Calculated properties

[r2SCAN] ScMgCu4Al2 (space group P4/mmm): elastic modulus c11 = 197 GPa, elastic modulus c12 = 44.7 GPa, elastic modulus c13 = 89.8 GPa, elastic modulus c33 = 155 GPa, elastic modulus c44 = 70.6 GPa, elastic modulus c66 = 30.7 GPa
[r2SCAN] PtMg4Y (space group Pmma): elastic modulus c44 = 43.5 GPa, elastic modulus c55 = 34.3 GPa, elastic modulus c66 = 52.9 GPa
[r2SCAN] ZnTi4C2 (space group Cmcm): elastic modulus c11 = 347 GPa, elastic modulus c12 = 115 GPa, elastic modulus c13 = 92.0 GPa, elastic modulus c22 = 291 GPa, elastic modulus c23 = 108 GPa, elastic modulus c33 = 303 GPa
[r2SCAN+rVV10] La6AsP2Se3 (space group C2/m): elastic modulus c46 = -11.0 GPa
[r2SCAN] La2Pd4Ge3As (space group P4mm): elastic modulus c11 = 177 GPa, elastic modulus c12 = 64.1 GPa, elastic modulus c13 = 93.1 GPa, elastic modulus c33 = 167 GPa, elastic modulus c44 = 51.9 GPa, elastic modulus c66 = 33.6 GPa
[r2SCAN] PtPd2LaSi (space group I4mm): elastic modulus c11 = 184 GPa, elastic modulus c12 = 104 GPa, elastic modulus c13 = 115 GPa, elastic modulus c33 = 200 GPa, elastic modulus c44 = 50.0 GPa, elastic modulus c66 = 52.8 GPa
[r2SCAN+rVV10] C8H8FNO (space group Cc): elastic modulus c44 = 3.0 GPa, elastic modulus c55 = 2.0 GPa, elastic modulus c66 = 12.9 GPa, elastic modulus c15 = -0.6 GPa, elastic modulus c25 = -0.3 GPa, elastic modulus c35 = -3.6 GPa
[r2SCAN] InCu2Mg (space group P6_3/mmc): elastic modulus c11 = 161 GPa, elastic modulus c12 = 81.6 GPa, elastic modulus c13 = 41.3 GPa, elastic modulus c33 = 151 GPa, elastic modulus c44 = 41.7 GPa
[r2SCAN] NaCd4P3 (space group R-3m): elastic modulus c11 = 107 GPa, elastic modulus c12 = 45.3 GPa, elastic modulus c13 = 22.5 GPa, elastic modulus c33 = 54.9 GPa, elastic modulus c44 = 19.4 GPa, elastic modulus c14 = -2.3 GPa
[r2SCAN] Ga2AgY6 (space group Immm): elastic modulus c11 = 98.2 GPa, elastic modulus c12 = 37.8 GPa, elastic modulus c13 = 28.8 GPa, elastic modulus c22 = 96.2 GPa, elastic modulus c23 = 34.4 GPa, elastic modulus c33 = 106 GPa
[r2SCAN+U] BiMn3B4O12 (space group C2): elastic modulus c11 = 241 GPa, elastic modulus c12 = 166 GPa, elastic modulus c13 = 94.6 GPa, elastic modulus c22 = 365 GPa, elastic modulus c23 = 84.1 GPa, elastic modulus c33 = 166 GPa
[r2SCAN] Ga2Ru2Mg (space group P4/mbm): elastic modulus c11 = 238 GPa, elastic modulus c12 = 131 GPa, elastic modulus c13 = 110 GPa, elastic modulus c33 = 315 GPa, elastic modulus c44 = 102 GPa, elastic modulus c66 = 66.3 GPa
[r2SCAN] magnesium silicon phosphide (space group Pna2_1): elastic modulus c44 = 39.0 GPa, elastic modulus c55 = 27.6 GPa, elastic modulus c66 = 44.0 GPa
[r2SCAN] Cu8Ni4Sr (space group I4/mmm): elastic modulus c11 = 233 GPa, elastic modulus c12 = 45.8 GPa, elastic modulus c13 = 91.6 GPa, elastic modulus c33 = 242 GPa, elastic modulus c44 = 43.0 GPa, elastic modulus c66 = 32.1 GPa
[r2SCAN] Rh2NiSc (space group P4/mmm): elastic modulus c11 = 252 GPa, elastic modulus c12 = 128 GPa, elastic modulus c13 = 161 GPa, elastic modulus c33 = 240 GPa, elastic modulus c44 = 109 GPa, elastic modulus c66 = 117 GPa
[r2SCAN] PrBe13 (space group Fm-3c): elastic modulus c11 = 279 GPa, elastic modulus c12 = 25.7 GPa, elastic modulus c44 = 125 GPa
[r2SCAN] Al12Mg16Sr (space group I-43m): elastic modulus c11 = 99.6 GPa, elastic modulus c12 = 29.8 GPa, elastic modulus c44 = 22.1 GPa
[r2SCAN] LiPrGe (space group P-62m): elastic modulus c11 = 94.3 GPa, elastic modulus c12 = 31.2 GPa, elastic modulus c13 = 35.5 GPa, elastic modulus c33 = 120 GPa, elastic modulus c44 = 51.9 GPa
[r2SCAN+U] Mg6VO8 (space group Fm-3m): elastic modulus c11 = 232 GPa, elastic modulus c12 = 109 GPa, elastic modulus c44 = 127 GPa
[r2SCAN] SnWTi2 (space group P4/mmm): elastic modulus c11 = 223 GPa, elastic modulus c12 = 141 GPa, elastic modulus c13 = 113 GPa, elastic modulus c33 = 239 GPa, elastic modulus c44 = 83.5 GPa, elastic modulus c66 = 68.8 GPa
[r2SCAN] Tm4O7BCl (space group P2_1/c): elastic modulus c44 = 106 GPa, elastic modulus c55 = 35.1 GPa, elastic modulus c66 = 36.5 GPa, elastic modulus c15 = -9.2 GPa, elastic modulus c25 = -15.3 GPa, elastic modulus c35 = -38.4 GPa
[r2SCAN] YPt8P2 (space group C2/m): elastic modulus c11 = 257 GPa, elastic modulus c12 = 179 GPa, elastic modulus c13 = 166 GPa, elastic modulus c22 = 263 GPa, elastic modulus c23 = 158 GPa, elastic modulus c33 = 250 GPa
[r2SCAN] Y8NSe3S3 (space group R-3m): elastic modulus c11 = 155 GPa, elastic modulus c12 = 42.4 GPa, elastic modulus c13 = 56.1 GPa, elastic modulus c33 = 136 GPa, elastic modulus c44 = 66.1 GPa, elastic modulus c14 = -21.6 GPa
[r2SCAN] Hf5MgN6 (space group C2/m): elastic modulus c44 = 193 GPa, elastic modulus c55 = 196 GPa, elastic modulus c66 = 179 GPa, elastic modulus c15 = -26.8 GPa, elastic modulus c25 = 28.7 GPa, elastic modulus c35 = -0.6 GPa